Within DFT-HSE06, a palladium dopant on a silicon site in 4H-carborundum (4H host, h site of the Si sublattice, -1 charge state, spin-3/2, near-C3v symmetry) is found to have a net unpaired spin on all carbon atoms combined of 1.66 electrons, a net unpaired spin on all palladium atoms combined of 1.02 electrons and a net unpaired spin on all silicon atoms combined of 0.32 electrons.